Calculated properties

According to rev-vdW-DF2, an ordered monolayer of the thiol C18H38S (R-SH → RS* + H*, R = octadecyl, H* on a surface anion) on bare monoclinic ZrO2(001) (remark: this kind of calculation missed its lab check; at one density or more, includes a rearrangement of the surface) has a packing density with the lowest energy per molecule (out of 2.48 and 3.73) of 3.73 molecules/nm².
At the r²SCAN+rVV10 on rev-vdW-DF2 geometries level, an ordered monolayer of the thiol C6H6S (R-SH → RS* + ½ H2, R = phenyl) on bare Ti(0001) (remark: this kind of calculation missed its lab check; r2SCAN+rVV10's magnetism here may be an artefact; at one density or more, a ring has leant over, and binds through its carbons; at one density or more, without spin, though the layer may be magnetic; at one density or more, a packing with broken molecules is lower, so the layer may not last) shows a packing density with the lowest energy per molecule (out of 3.37, 3.85 and 4.49) of 3.85 molecules/nm².
At the r²SCAN+rVV10 on rev-vdW-DF2 geometries level, an ordered monolayer of the carboxylic acid C7HF5O2 (R-COOH → RCOO* + H*, R = pentafluorophenyl, H* on a surface anion) on bare ZnO(10-10) in the wurtzite structure (remark: this kind of calculation missed its lab check) shows a packing density with the lowest energy per molecule (out of 2.39, 2.98 and 3.98) of 2.39 molecules/nm².
At the BEEF-vdW on rev-vdW-DF2 geometries level, an ordered monolayer of the carboxylic acid C11H5F17O2 (R-COOH → RCOO* + ½ H2, R = 1H,1H,2H,2H-perfluorodecyl) on bare Co(0001) (remark: this kind of calculation missed its lab check) shows a packing density with the lowest energy per molecule (out of 2.72, 3.17 and 3.81) of 3.17 molecules/nm².